Formula	Case	Theory	Remark	Lower limit of log10 of the uptake rate on TiN(100) over that on SiO2 (550 °C)	Upper limit of log10 of the uptake rate on TiN(100) over that on SiO2 (550 °C)
bare TiN(100) surface versus an amorphous SiO2 surface with 4.1 OH per nm²	initial uptake of MoOCl4 after the inhibitor butanal (100 Pa; a layer with a one-molecule gap in each cell wherever it stays), partial pressure of the precursor: 10 Pa	transition-state theory on optB88-vdW//r2SCAN+rVV10 (no better than guessing on published processes)	r2SCAN+rVV10 missed its lab check on sticking probabilities; first steps on ideal surfaces, not a film's selectivity; one patch of a glass that a learned potential made; the limits are for a further step that takes 1 s or no time; the slab has a lower form; this approach missed its lab check on selectivity; uptake on TiN(100) is rough	0.3	2.4